Calculated properties

an adatom of S on free-standing monolayer 1T-HfS2 by HSE06 (remark: not checked against measurements) -> binding energy of the free neutral atom to the sheet (positive if bound) 1.93 eV
an adatom of H on free-standing monolayer 2H-WS2 by rev-vdW-DF2 (remark: not checked against measurements) -> binding energy of the free neutral atom to the sheet (positive if bound) 0.55 eV
interstitial chromium within the layer of free-standing single-layer 2H-MoS2 by HSE06 (remark: the same atoms are lower as another defect; not checked against measurements) -> binding energy of the free neutral atom to the sheet (positive if bound) -1.68 eV
cobalt adatom on a free-standing trigonal-prismatic (2H) MoSe2 monolayer by HSE06 (remark: not checked against measurements) -> binding energy of the free neutral atom to the sheet (positive if bound) 0.92 eV
Co interstitial inside the layer of free-standing monolayer 1T-SnS2 by r2SCAN+rVV10 (remark: the same atoms are lower as another defect; not checked against measurements) -> binding energy of the free neutral atom to the sheet (positive if bound) 3.28 eV
an adatom of O on free-standing monolayer 2H-WTe2 by HSE06 (remark: the same atoms are lower as another defect; not checked against measurements) -> binding energy of the free neutral atom to the sheet (positive if bound) 2.40 eV
1T-PtS2 (monolayer, free-standing), defect: Sb adatom by HSE06 (remark: not checked against measurements) -> binding energy of the free neutral atom to the sheet (positive if bound) 0.73 eV
an adatom of Li on free-standing monolayer 2H-MoTe2 by rev-vdW-DF2 (remark: a carrier spreads over the cell; not checked against measurements) -> binding energy of the free neutral atom to the sheet (positive if bound) 1.41 eV